| Compound | Symmetry | Case | observed | Theory | Remark | Result |
|---|---|---|---|---|---|---|
| monoclinic Mg2Si2PSbAs2 | C2 | -1.5% (001) biaxial strain | - | DFT-r2SCAN | doubtful | mean electronic relative permittivity 9.253; long-wavelength refractive index (mean over directions) 3.042 |
| MgCdZn2Te3Se | Cm | - | - | DFT-r2SCAN | - | mean electronic relative permittivity 6.695; long-wavelength refractive index (mean over directions) 2.587 |
| Rb2CaCl4 | I4/mmm | - | - | LDA+U | - | mean electronic relative permittivity 2.542; long-wavelength refractive index (mean over directions) 1.594; birefringence (extraordinary less ordinary index) 0.000 |
| cubic calcium metasilicate perovskite | Pm-3m | - | CaSiO3 (amorphous): refractive index 1.628 (at 589 nm); CaSiO3 (wollastonite, P-1): size of the birefringence 0.014 (single crystal, at 589 nm) | AK13 | - | mean electronic relative permittivity 3.481; long-wavelength refractive index (mean over directions) 1.866; birefringence (extraordinary less ordinary index) 0.000 |
| Sc2B2O4SeS | Cm | - | - | r²SCAN+D3(BJ) | - | mean electronic relative permittivity 4.628; long-wavelength refractive index (mean over directions) 2.151 |
| MgY2O4 | Cmcm | - | - | DFT-r2SCAN | - | mean electronic relative permittivity 3.842; long-wavelength refractive index (mean over directions) 1.960 |
| Cs3RbAu2As2 | Pm | - | - | DFT-PBEsol | doubtful | mean electronic relative permittivity 7.442; long-wavelength refractive index (mean over directions) 2.728 |
| monoclinic Rb2Ra2SO2 | C2/m | - | - | DFT-PBEsol | doubtful | mean electronic relative permittivity 3.878; long-wavelength refractive index (mean over directions) 1.969 |